Simulation summary

formula, symmetry, system, theory, defect formation energy at mid-gap [eV]
BiAl2Sb, I-42d, "Bi antisite on the Sb site, under the most favorable growth conditions for the defect", r2SCAN+rVV10 with HSE06 band edges, 0.23